LDA gives a (10-10)-oriented surface of MoNiAs (space group P-62m) (20.6-Å-thick slab) a work function of 4.45 eV.
r2SCAN+D3(BJ)+SOC gives a (11-20)-oriented surface of YSc$_{2}$N (space group R-3m) (4.9-Å-thick slab) a work function of 3.12 eV.